Computed values

Formula; Case; Method; Remark; Result
one Ar atom on free-standing monolayer 1H-MoS2 with one Mo vacancy; at the transition state for passing through; r²SCAN+rVV10; -; widening of the opening (mean in-plane move of the nearest Mo atoms away from the guest) 0.13 Å
one N2 molecule on free-standing monolayer 1H-WS2 with two S vacancies, one in each face at the closest possible separation; at the transition state for passing through; r²SCAN+rVV10; "the top is a crossing of two spin states, not a saddle; the spin crossing may be too high; the gas bonds to the opening on its way, and may stay there; the molecule splits and forms again on the way; the molecule can also react with the sheet"; "widening of the opening (mean in-plane move of the nearest atoms away from the guest) 0.08 Å; largest displacement of an atom of the sheet 0.14 Å; deformation energy of the sheet 0.34 eV; net spin moment 0.00 μB"